Q: What does r²SCAN+rVV10 give for the band of the bend of OH bonded to B (mixed with the B-O stretch of OH bonded to B; one mode per cell) at the reacting site after the step B-O-H* + Hf(NMe2)4 → B-O-Hf(NMe2)3* + HNMe2 (earlier: BCl3 binds at O-H and loses Cl as HCl, then H2O replaces the grafted group's Cl with OH, releasing HCl (twice)) on (101) surface of α-cristobalite SiO<sub>2</sub> with 4.9 Q³ silanols/nm² (simulation cell of 1.6 nm²) (remark: the product may have lower forms)?
A: The assigned motion's contribution to the vibrational band is 31 %.